Bi4TeS5, sheet by r2SCAN (remark: doubtful: it includes the strain energy of another functional's geometry) => energy of mixing from Bi2Te3 and Bi2S3 as such sheets 53.78 meV/atom